Calculations on MgSiF6 in R-3 with DFT (r2SCAN) yield a stiffness matrix element C15 of -8.4 GPa.
Calculations on Ba3MnSb2O6 in P-3m1 with r2SCAN+U yield a stiffness matrix element C11 of 152 GPa, a stiffness matrix element C12 of 48.8 GPa, a stiffness matrix element C13 of 31.2 GPa, a stiffness matrix element C33 of 166 GPa, a stiffness matrix element C44 of 37.8 GPa and a stiffness matrix element C14 of 10.2 GPa.
Calculations on ZrGa2 in #74 with DFT (r2SCAN) yield a stiffness matrix element C44 of 89.8 GPa, a stiffness matrix element C55 of 55.9 GPa and a stiffness matrix element C66 of 96.1 GPa.
With DFT (r2SCAN), we obtain for Fe2Ge in #62 a stiffness matrix element C11 of 115 GPa, a stiffness matrix element C12 of 85.2 GPa, a stiffness matrix element C13 of 110 GPa, a stiffness matrix element C22 of 143 GPa, a stiffness matrix element C23 of 105 GPa and a stiffness matrix element C33 of 198 GPa.
Calculations on TiNiP in #62 with DFT (r2SCAN) yield a stiffness matrix element C11 of 335 GPa, a stiffness matrix element C12 of 141 GPa, a stiffness matrix element C13 of 118 GPa, a stiffness matrix element C22 of 329 GPa, a stiffness matrix element C23 of 154 GPa and a stiffness matrix element C33 of 351 GPa.
Calculations on La3Mg4Ge4 in Immm with DFT (r2SCAN) yield a stiffness matrix element C11 of 125 GPa, a stiffness matrix element C12 of 48.9 GPa, a stiffness matrix element C13 of 25.0 GPa, a stiffness matrix element C22 of 90.0 GPa, a stiffness matrix element C23 of 30.4 GPa and a stiffness matrix element C33 of 131 GPa.
Calculations on V6Si5 in #72 with DFT (r2SCAN) yield a stiffness matrix element C11 of 343 GPa, a stiffness matrix element C12 of 118 GPa, a stiffness matrix element C13 of 78.5 GPa, a stiffness matrix element C22 of 379 GPa, a stiffness matrix element C23 of 64.1 GPa and a stiffness matrix element C33 of 364 GPa.
With DFT (r2SCAN), we obtain for Sr2CuF7 in #15 a stiffness matrix element C11 of 90.7 GPa, a stiffness matrix element C12 of 35.9 GPa, a stiffness matrix element C13 of 20.7 GPa, a stiffness matrix element C22 of 53.5 GPa, a stiffness matrix element C23 of 16.2 GPa and a stiffness matrix element C33 of 56.1 GPa.
Calculations on C14H22I2N2O4PtS2 in #2 with r2SCAN+rVV10 yield a stiffness matrix element C24 of -0.6 GPa, a stiffness matrix element C25 of 5.6 GPa, a stiffness matrix element C26 of -2.1 GPa, a stiffness matrix element C34 of -6.0 GPa, a stiffness matrix element C35 of 4.5 GPa and a stiffness matrix element C36 of -1.7 GPa.
With r2SCAN+U, we obtain for KV(HPO3)2 in #36 a stiffness matrix element C44 of 14.9 GPa, a stiffness matrix element C55 of 14.9 GPa and a stiffness matrix element C66 of 49.5 GPa.
Calculations on MnIr3 in #221 with DFT (r2SCAN) yield a stiffness matrix element C11 of 439 GPa, a stiffness matrix element C12 of 211 GPa and a stiffness matrix element C44 of 207 GPa.
With r2SCAN+rVV10, we obtain for SbAsTe3 in Pnma a stiffness matrix element C11 of 34.3 GPa, a stiffness matrix element C12 of 20.9 GPa, a stiffness matrix element C13 of 17.1 GPa, a stiffness matrix element C22 of 74.0 GPa, a stiffness matrix element C23 of 13.7 GPa and a stiffness matrix element C33 of 30.2 GPa.
With DFT (r2SCAN), we obtain for LaPt2Sn2 in P21/m a stiffness matrix element C44 of 27.8 GPa, a stiffness matrix element C55 of 33.9 GPa, a stiffness matrix element C66 of 14.8 GPa, a stiffness matrix element C15 of 9.6 GPa, a stiffness matrix element C25 of -3.4 GPa and a stiffness matrix element C35 of 1.2 GPa.
With DFT (r2SCAN), we obtain for wurtzite-derived Zn3MoN4 a stiffness matrix element C44 of 57.3 GPa, a stiffness matrix element C55 of 58.8 GPa and a stiffness matrix element C66 of 61.6 GPa.
With r2SCAN+U, we obtain for CaCoTeO6 in Cc a stiffness matrix element C46 of 14.4 GPa.
With DFT (r2SCAN), we obtain for Sc2Au in #62 a stiffness matrix element C44 of 51.9 GPa, a stiffness matrix element C55 of 19.6 GPa and a stiffness matrix element C66 of 45.6 GPa.